Computed values

Formula & Symmetry & System & Functional & Remark & Formation energy [eV] \\
\hline
Co4SiGe & Pmc21 & neutral Co-on-Si antisite, 24-atom cell, from the pure elements & r²SCAN & - & 1.4 \\
In6GaAlP8 & R3m & neutral missing P atom (site 4 of 8), vs. pure elements, 48 atoms/cell & SevenNet-0 (machine-learned potential) & - & 2.9 \\
Ga2Al5P4As3 & P1 & neutral H at an interstitial site, vs. pure elements, 28 atoms/cell & PBEsol+D3(BJ) & doubtful: it includes the strain energy of another functional's geometry & 1.6 \\
VFeSb & P63/mmc & neutral missing Sb atom, vs. pure elements, 36 atoms/cell & PBEsol & - & -1.2 \\